With HISS + one-dimensional multiphonon theory with HSE06 coupling, we obtain for Hf-site W paired with an O-site vacancy in monoclinic HfO2 (on the O site with 3 Hf neighbours at a mean 2.08 Å, net spin 2 μB at charge -2 and 1 μB at charge -3) (remark: the spin is unsure; other routes probably dominate; such values missed their lab check badly, and real capture can be far faster) a σn(T = 300 K) for direct multiphonon capture of an electron at a defect of charge -2 of 1.2e-20 cm².

Calculations on a substitutional Al impurity paired with a substitutional N impurity in Si (net spin 0 μB at charge 0 and 1 μB at charge -1) with r2SCAN + one-dimensional multiphonon theory with HSE06 coupling (remark: such values missed their lab check badly, and real capture can be far faster) yield a σn(T = 300 K) for direct multiphonon capture of an electron at a defect of charge 0 of 5.9e-17 cm².

With HSE06 + one-dimensional multiphonon theory, we obtain for Al on Ga's site next to a vacancy of Zn in InGaZnO4 (space group P2/m) (with its cations ordered, net spin 1 μB at charge +1 and 0 μB at charge 0) (remark: one charge is never the lowest (negative U); the carrier changes its orbital on the way; other routes probably dominate; such values missed their lab check badly, and real capture can be far faster) a σn(T = 300 K) for direct multiphonon capture of an electron at a defect of charge +1 of 3.9e-15 cm², a σn(T = 150 K) for direct multiphonon capture of an electron at a defect of charge +1 of 8.7e-15 cm², a σn(T = 450 K) for direct multiphonon capture of an electron at a defect of charge +1 of 2.4e-15 cm², an electron capture coefficient Cn at room temperature by direct multiphonon capture, initial charge state +1 of 9.2e-08 cm³/s and an Ea of the electron capture cross section around 300 K, defect initially in charge state +1 of -0.03 eV.

Calculations on N on O's site next to interstitial H in bixbyite In2O3 (space group Ia-3) (net spin 1 μB at charge +3 and 0 μB at charge +2, in a metastable form at charge +2) with HISS + one-dimensional multiphonon theory with HSE06 coupling (remark: it has rearranged away from the named sites; one charge is never the lowest (negative U); the pair isn't bound at some charges; the carrier changes its orbital on the way; other routes probably dominate; such values missed their lab check badly, and real capture can be far faster) yield a σn(T = 300 K) for direct multiphonon capture of an electron at a defect of charge +3 of 1.1e-14 cm².

Calculations on Ti-site Cr in rutile TiO2 (space group #136) (net spin 1 μB at charge +1 and 2 μB at charge 0) with r2SCAN + one-dimensional multiphonon theory with HSE06 coupling (remark: depends on the cell's size; other routes probably dominate; such values missed their lab check badly, and real capture can be far faster) yield a σn(T = 300 K) for direct multiphonon capture of an electron at a defect of charge +1 of 4.3e-20 cm².

With HISS + one-dimensional multiphonon theory with HSE06 coupling, we obtain for Al-site C in AlN (net spin 1 μB at charge 0 and 0 μB at charge -1) (remark: such values missed their lab check badly, and real capture can be far faster) a σn(T = 300 K) for direct multiphonon capture of an electron at a defect of charge 0 of 4e-15 cm².

Calculations on Fe on B's site in BN (space group F-43m) (net spin 0 μB at charge +1 and 1 μB at charge 0, in a metastable form at charge 0) with HSE06 + one-dimensional multiphonon theory (remark: a lower electronic state was found; other routes probably dominate; such values missed their lab check badly, and real capture can be far faster) yield a direct nonradiative multiphonon hole capture cross section at room temperature, initial charge state 0 of 4.8e-20 cm², a direct nonradiative multiphonon hole capture cross section at T = 150 K, initial charge state 0 of 4.9e-20 cm², a direct nonradiative multiphonon hole capture cross section at T = 450 K, initial charge state 0 of 7.2e-20 cm², a hole capture coefficient Cp at room temperature by direct multiphonon capture, initial charge state 0 of 5.6e-13 cm³/s and an Ea of the hole-capture cross-section σp(T) around 300 K (initial charge state q = 0) of 0.01 eV.

With HISS + one-dimensional multiphonon theory with HSE06 coupling, we obtain for Si on the C site paired with a H interstitial in 4H-SiC (on the quasi-cubic site of C, net spin 1 μB at charge 0 and 0 μB at charge -1, in a metastable form at charge 0) (remark: one charge is never the lowest (negative U); other routes probably dominate; such values missed their lab check badly, and real capture can be far faster) a σn(T = 300 K) for direct multiphonon capture of an electron at a defect of charge 0 of 9.4e-24 cm².

With r2SCAN + one-dimensional multiphonon theory with HSE06 coupling, we obtain for N-site As paired with interstitial N in GaN (net spin 0 μB at charge +3 and 1 μB at charge +2) (remark: it has rearranged away from the named sites; one charge is never the lowest (negative U); one vibration describes it poorly; from an extrapolated curve; near or past the s-wave limit, so it only shows fast capture; such values missed their lab check badly, and real capture can be far faster) a σn(T = 300 K) for direct multiphonon capture of an electron at a defect of charge +3 of 3.2e-13 cm².

With r2SCAN + one-dimensional multiphonon theory with HSE06 coupling, we obtain for Ga-site vanadium in beta-Ga2O3 (space group #12) (on the Ga site with 4 O neighbours at a mean 1.84 Å, net spin 0 μB at charge +2 and 1 μB at charge +1, in a metastable form at charge +1) (remark: from an extrapolated curve; other routes probably dominate; such values missed their lab check badly, and real capture can be far faster) a σn(T = 300 K) for direct multiphonon capture of an electron at a defect of charge +2 of 9.5e-15 cm².

Calculations on C on Si's site next to Hf on Si's site in beta-Si3N4 (space group P63/m) (net spin 0 μB at charge -2 and 1 μB at charge -3) with HSE06 + one-dimensional multiphonon theory (remark: it has rearranged away from the named sites; the repulsion is overstated; such values missed their lab check badly, and real capture can be far faster) yield a σn(T = 300 K) for direct multiphonon capture of an electron at a defect of charge -2 of 4.8e-20 cm², a σn(T = 150 K) for direct multiphonon capture of an electron at a defect of charge -2 of 1.5e-21 cm², a σn(T = 450 K) for direct multiphonon capture of an electron at a defect of charge -2 of 2.5e-19 cm², an electron capture coefficient Cn at room temperature by direct multiphonon capture, initial charge state -2 of 6.7e-13 cm³/s and an Ea of the electron capture cross section around 300 K, defect initially in charge state -2 of 0.11 eV.

Calculations on Ga-site Ta in GaP (net spin 0 μB at charge +2 and 1 μB at charge +1) with DD-r2SCAN + one-dimensional multiphonon theory with HSE06 coupling (remark: other routes probably dominate; such values missed their lab check badly, and real capture can be far faster) yield a direct nonradiative multiphonon hole capture cross section at room temperature, initial charge state +1 of 4.9e-20 cm².